Calculations on an O atom (bonded to 3 In at 2.06 to 2.16 Å) in amorphous In-Zn-O with In:Zn = 2:1 (defect-free, quenched sample 5) with LAK on r2SCAN geometries (remark: such values missed their lab check; a learned potential made the glass) yield a quadrupole coupling C_Q of ¹⁷O of 4.93 MHz.

With LAK on r2SCAN geometries, we obtain for an O atom (bonded to 1 Ga and 3 Zn; 2.82 Å from the defect) at an O vacancy holding one H (charge +1; as H on metal; the missing O was bonded to 2 Ga and 1 Zn; nearest metals Ga at 1.7 Å, Zn at 2.0 Å, Ga at 2.9 Å, Zn at 3.1 Å and Ga at 3.4 Å) in amorphous Ga-Zn-O with Ga:Zn = 1:5 (remark: such values missed their lab check; a learned potential made the glass) a quadrupole coupling C_Q of ¹⁷O of -3.19 MHz.

Calculations on an O atom (bonded to 1 In and 2 Ga; 3.04 Å from the defect) at an O vacancy with one H 2.2 Å away (charge -1; as H on metal; the missing O was bonded to 3 Ga; the metals nearest to the vacant site are Ga at 1.6 Å, Ga at 1.6 Å, Ga at 2.5 Å, Ga at 3.2 Å and Ga at 3.3 Å) in amorphous In-Ga-Zn-O (In:Ga:Zn = 1:3:2) with r²SCAN (remark: such values missed their lab check; a learned potential made the glass; metals trap two of the electrons, and in HSE06 such forms are almost never as stable as charge +1) yield a quadrupole coupling C_Q of ¹⁷O of 5.95 MHz and a field-gradient asymmetry η of 0.56.

Calculations on an O atom (neighbours Ga at 1.84 Å (which has 4 O), Zn at 1.87 Å (4 O), Ga at 1.95 Å (3 O); 3.39 Å from the defect) at an O vacancy holding one H (charge -1; as H on metal; the missing O was bonded to 1 Ga and 3 Zn; nearest metals Zn at 1.9 Å, Zn at 2.0 Å, Ga at 2.1 Å, Zn at 2.7 Å and Ga at 2.8 Å) in amorphous In-Ga-Zn-O (In:Ga:Zn = 1:3:6) with r²SCAN (remark: such values missed their lab check; a learned potential made the glass; metals trap two of the electrons, and in HSE06 such forms are almost never as stable as charge +1) yield a quadrupole coupling C_Q of ¹⁷O of 4.84 MHz and a field-gradient asymmetry η of 0.38.

With HSE06 on r2SCAN geometries, we obtain for an O atom (neighbours Zn at 1.94 Å (which has 4 O), Zn at 2.03 Å (4 O), Zn at 2.11 Å (4 O), In at 2.13 Å (6 O); 3.46 Å from the defect) at an O vacancy (charge +2; the missing O was bonded to 2 In and 2 Zn; nearest metals Zn at 2.1 Å, In at 2.2 Å, In at 2.3 Å, Zn at 2.5 Å and Ga at 2.7 Å) in amorphous InGaZnO4 (cooled at 3 K/ps) (remark: such values missed their lab check; a learned potential made the glass; includes a lasting rearrangement of the glass) a quadrupole coupling C_Q of ¹⁷O of -3.33 MHz and a field-gradient asymmetry η of 0.42.

With r²SCAN, we obtain for an O atom (bonded to 3 Ga; 2.34 Å from the defect) at an O vacancy (charge 0; the missing O was bonded to 3 Ga; nearest metals Ga at 1.5 Å, Ga at 1.7 Å, Ga at 2.5 Å, Ga at 3.3 Å and Ga at 3.5 Å) in amorphous In-Ga-Zn-O (In:Ga:Zn = 1:4:1) (remark: such values missed their lab check; a learned potential made the glass) a quadrupole coupling C_Q of ¹⁷O of 4.61 MHz and a field-gradient asymmetry η of 0.25.

Calculations on an O atom (bonded to 5 Zn; 2.96 Å from the defect) at interstitial H (charge -1; as H on metal; nearest metals Zn at 1.5 Å, Zn at 1.8 Å, Zn at 2.1 Å, Zn at 2.7 Å and Zn at 3.1 Å) in amorphous In-Zn oxide (In:Zn = 1:3) with HSE06 on r2SCAN geometries (remark: such values missed their lab check; a learned potential made the glass; usually not the lowest form at this charge) yield a quadrupole coupling C_Q of ¹⁷O of 1.87 MHz.

Calculations on an O atom (bonded to 4 In at 2.10 to 2.50 Å) in amorphous In-Ga-O with In:Ga = 1:2 (defect-free, quenched sample 6) with LAK on r2SCAN geometries (remark: such values missed their lab check; a learned potential made the glass) yield a quadrupole coupling C_Q of ¹⁷O of 2.80 MHz.

With LAK on r2SCAN geometries, we obtain for an O atom (bonded to 3 In and 1 Ga; 2.42 Å from the defect) at an O vacancy (charge +2; the missing O was bonded to 2 In and 2 Ga; nearest metals Ga at 2.3 Å, Ga at 2.3 Å, In at 2.4 Å, In at 2.4 Å and In at 3.6 Å) in amorphous In-Ga oxide (In:Ga = 2:1) (remark: such values missed their lab check; a learned potential made the glass) a quadrupole coupling C_Q of ¹⁷O of -2.76 MHz.

Calculations on an O atom (bonded to 4 In; 2.50 Å from the defect) at interstitial H (charge +1; as a hydroxyl; nearest metals In at 2.4 Å, In at 2.7 Å, In at 2.7 Å, In at 2.8 Å and In at 2.8 Å) in am-In<sub>2</sub>O<sub>3</sub> with HSE06 on r2SCAN geometries (remark: such values missed their lab check; a learned potential made the glass) yield a quadrupole coupling C_Q of ¹⁷O of -3.24 MHz.

With r²SCAN, we obtain for an O atom (bonded to 4 In; 3.53 Å from the defect) at an O vacancy (charge +2; the missing O was bonded to 3 In; nearest metals In at 2.5 Å, In at 2.6 Å, In at 2.6 Å, In at 3.4 Å and In at 3.4 Å) in amorphous In-Zn oxide (In:Zn = 5:1) (remark: such values missed their lab check; a learned potential made the glass; the sign means little, as η is near 1) a quadrupole coupling C_Q of ¹⁷O of 2.56 MHz and a field-gradient asymmetry η of 0.94.

Calculations on an O atom (bonded to 3 In and 1 Zn; to 2 In and 1 Zn without the defect; 2.89 Å from the defect) at interstitial H (charge +1; as a hydroxyl; nearest metals Zn at 2.4 Å, Zn at 2.4 Å, Zn at 2.5 Å, In at 2.7 Å and Zn at 2.7 Å) in amorphous In-Zn-O with In:Zn = 1:5 with r²SCAN (remark: such values missed their lab check; a learned potential made the glass) yield a quadrupole coupling C_Q of ¹⁷O of 2.87 MHz and a field-gradient asymmetry η of 0.41.

Calculations on an O atom (bonded to 1 In and 2 Ga at 1.80 to 2.17 Å) in amorphous In-Ga-O with In:Ga = 1:5 (defect-free, quenched sample 4) with r2SCAN with semicore states (remark: such values missed their lab check; a learned potential made the glass) yield a quadrupole coupling C_Q of ¹⁷O of -4.61 MHz.

Calculations on an O atom (bonded to 3 In and 2 Zn; to 2 In and 2 Zn without the defect; 2.57 Å from the defect) at an O vacancy holding one H (charge -1; as H on metal; the missing O was bonded to 1 In and 2 Zn; nearest metals Zn at 1.6 Å, Zn at 1.8 Å, In at 1.8 Å, Zn at 2.8 Å and In at 2.9 Å) in amorphous In-Ga-Zn-O (In:Ga:Zn = 1:1:4) with HSE06 on r2SCAN geometries (remark: such values missed their lab check; a learned potential made the glass; metals trap two of the electrons, and in HSE06 such forms are almost never as stable as charge +1) yield a quadrupole coupling C_Q of ¹⁷O of 1.68 MHz.

With r2SCAN with semicore states, we obtain for an O atom (bonded to 2 Ga and 1 Zn at 1.83 to 2.05 Å) (the lower in coupling of 2 such) in amorphous Ga-Zn-O with Ga:Zn = 5:1 (defect-free, quenched sample 4) (remark: such values missed their lab check; a learned potential made the glass) a quadrupole coupling C_Q of ¹⁷O of 4.85 MHz.

With HSE06 on r2SCAN geometries, we obtain for an O atom (bonded to 3 Ga; 3.05 Å from the defect) at an O vacancy holding two H (charge 0; as two H on metals; the missing O was bonded to 2 Ga and 1 Zn; nearest metals Ga at 2.0 Å, Zn at 2.0 Å, Ga at 2.3 Å, Ga at 3.2 Å and Ga at 3.2 Å) in amorphous Ga-Zn-O with Ga:Zn = 2:1 (remark: such values missed their lab check; a learned potential made the glass; the sign means little, as η is near 1) a quadrupole coupling C_Q of ¹⁷O of -4.84 MHz.

With r2SCAN with semicore states, we obtain for an O atom (bonded to 3 In and 1 Zn at 2.08 to 2.29 Å) in amorphous In-Ga-Zn-O (In:Ga:Zn = 5:1:3) (defect-free, quenched sample 5) (remark: such values missed their lab check; a learned potential made the glass) a quadrupole coupling C_Q of ¹⁷O of 3.35 MHz.

Calculations on an O atom (bonded to 3 In at 2.04 to 2.12 Å) in amorphous In-Ga-Zn-O (In:Ga:Zn = 3:2:1) (defect-free, quenched sample 5) with LAK on r2SCAN geometries (remark: such values missed their lab check; a learned potential made the glass) yield a quadrupole coupling C_Q of ¹⁷O of 4.49 MHz.

Calculations on an O atom (bonded to 3 Ga at 1.84 to 1.97 Å) (the lower in coupling of 2 such) in am-Ga<sub>2</sub>O<sub>3</sub> (defect-free, quenched sample 7) with r2SCAN with semicore states (remark: such values missed their lab check; a learned potential made the glass) yield a quadrupole coupling C_Q of ¹⁷O of 5.53 MHz.

With HSE06 on r2SCAN geometries, we obtain for an O atom (bonded to 2 In and 1 Zn; 3.66 Å from the defect) at interstitial H (charge -1; as a hydroxyl; nearest metals Zn at 2.6 Å, Ga at 2.7 Å, In at 2.7 Å, In at 2.7 Å and Zn at 3.1 Å) in amorphous In-Ga-Zn-O (In:Ga:Zn = 2:1:1) (remark: such values missed their lab check; a learned potential made the glass; it may ionize in a larger cell; metals trap two of the electrons, and in HSE06 such forms are almost never as stable as charge +1) a quadrupole coupling C_Q of ¹⁷O of 6.20 MHz.

Calculations on an O atom (bonded to 2 In and 1 Ga at 1.87 to 2.18 Å) in amorphous In-Ga-O with In:Ga = 3:1 (defect-free, quenched sample 5) with r2SCAN with semicore states (remark: such values missed their lab check; a learned potential made the glass) yield a quadrupole coupling C_Q of ¹⁷O of 4.78 MHz.

Calculations on an O atom (neighbours Ga at 1.98 Å (which has 4 O), In at 2.06 Å (6 O), In at 2.09 Å (5 O); 2.55 Å from the defect) at interstitial H (charge -1; as H on metal; nearest metals Zn at 1.6 Å, Ga at 1.7 Å, Ga at 3.5 Å, In at 3.5 Å and In at 3.6 Å) in amorphous In-Ga-Zn-O (In:Ga:Zn = 1:1:2) with LAK on r2SCAN geometries (remark: such values missed their lab check; a learned potential made the glass; usually not the lowest form at this charge) yield a quadrupole coupling C_Q of ¹⁷O of 4.52 MHz and a field-gradient asymmetry η of 0.22.

With r²SCAN, we obtain for an O atom (bonded to 3 In; 3.19 Å from the defect) at an O vacancy with one H 2.6 Å away (charge -1; as H on metal; the missing O was bonded to 2 In and 1 Ga; the metals nearest to the vacant site are Ga at 1.6 Å, In at 1.9 Å, In at 2.0 Å, Ga at 3.6 Å and In at 3.7 Å) in amorphous In-Ga-O with In:Ga = 1:1 (remark: such values missed their lab check; a learned potential made the glass; metals trap two of the electrons, and in HSE06 such forms are almost never as stable as charge +1) a quadrupole coupling C_Q of ¹⁷O of 6.10 MHz and a field-gradient asymmetry η of 0.46.

Calculations on an O atom (bonded to 3 In and 1 Ga at 1.88 to 2.34 Å) in amorphous In-Ga-Zn-O (In:Ga:Zn = 5:1:6) (defect-free, quenched sample 7) with LAK on r2SCAN geometries (remark: such values missed their lab check; a learned potential made the glass) yield a quadrupole coupling C_Q of ¹⁷O of 3.34 MHz.

Calculations on an O atom (bonded to 1 Ga and 3 Zn; 3.63 Å from the defect) at an O vacancy holding one H (charge -1; as H on metal; the missing O was bonded to 2 Ga and 2 Zn; nearest metals Ga at 1.1 Å, Ga at 1.7 Å, Zn at 2.3 Å, Zn at 2.4 Å and Zn at 3.5 Å) in amorphous Ga-Zn-O with Ga:Zn = 1:1 with r²SCAN (remark: such values missed their lab check; a learned potential made the glass; metals trap two of the electrons; the sign means little, as η is near 1) yield a quadrupole coupling C_Q of ¹⁷O of -2.38 MHz and a field-gradient asymmetry η of 0.95.

Calculations on an O atom (neighbours Ga at 1.80 Å (which has 4 O), Ga at 1.82 Å (3 O); 3.84 Å from the defect) at an O vacancy holding one H (charge -1; as H on metal; the missing O was bonded to 2 In, 1 Ga and 1 Zn; nearest metals Zn at 2.0 Å, Ga at 2.1 Å, In at 2.3 Å, In at 2.5 Å and In at 3.2 Å) in amorphous In-Ga-Zn-O (In:Ga:Zn = 3:1:1) with r²SCAN (remark: such values missed their lab check; a learned potential made the glass; it may ionize in a larger cell; metals trap two of the electrons, and in HSE06 such forms are almost never as stable as charge +1) yield a quadrupole coupling C_Q of ¹⁷O of 4.34 MHz and a field-gradient asymmetry η of 0.80.

With r²SCAN, we obtain for an O atom (bonded to 2 Ga and 1 Zn; 3.13 Å from the defect) at an O vacancy holding one H (charge +1; as H on metal; the missing O was bonded to 3 In; nearest metals In at 2.1 Å, In at 2.2 Å, In at 2.6 Å, Ga at 2.7 Å and Ga at 3.2 Å) in amorphous In-Ga-Zn oxide (In:Ga:Zn = 2:1:3) (remark: such values missed their lab check; a learned potential made the glass) a quadrupole coupling C_Q of ¹⁷O of 4.76 MHz and a field-gradient asymmetry η of 0.29.

Calculations on an O atom (bonded to 2 Ga and 1 Zn; 3.92 Å from the defect) at an O vacancy holding one H (charge +1; as H on metal; the missing O was bonded to 1 Ga and 2 Zn; nearest metals Ga at 1.7 Å, Zn at 2.0 Å, Zn at 2.1 Å, Ga at 3.0 Å and Zn at 3.4 Å) in amorphous Ga-Zn-O with Ga:Zn = 1:2 with LAK on r2SCAN geometries (remark: such values missed their lab check; a learned potential made the glass) yield a quadrupole coupling C_Q of ¹⁷O of 4.13 MHz.

Calculations on an O atom (bonded to 3 In at 2.03 to 2.17 Å) in amorphous In-Ga-Zn oxide (In:Ga:Zn = 10:1:1) (defect-free, quenched sample 7) with r2SCAN with semicore states (remark: such values missed their lab check; a learned potential made the glass) yield a quadrupole coupling C_Q of ¹⁷O of 4.08 MHz.

With LAK on r2SCAN geometries, we obtain for an O atom (bonded to 2 In and 1 Ga; 3.28 Å from the defect) at interstitial H (charge +1; as a hydroxyl; nearest metals Ga at 2.5 Å, In at 2.6 Å, Ga at 2.7 Å, In at 2.9 Å and Ga at 2.9 Å) in amorphous In-Ga-Zn-O (In:Ga:Zn = 2:3:1) (remark: such values missed their lab check; a learned potential made the glass) a quadrupole coupling C_Q of ¹⁷O of 5.14 MHz.

With r²SCAN, we obtain for an O atom (bonded to 4 In; 3.91 Å from the defect) at an O vacancy (charge +2; the missing O was bonded to 2 In and 2 Zn; nearest metals In at 2.1 Å, In at 2.2 Å, Zn at 2.4 Å, Zn at 2.7 Å and Zn at 3.3 Å) in amorphous In-Zn oxide (In:Zn = 1:1) (remark: such values missed their lab check; a learned potential made the glass; the sign means little, as η is near 1) a quadrupole coupling C_Q of ¹⁷O of 1.83 MHz and a field-gradient asymmetry η of 0.99.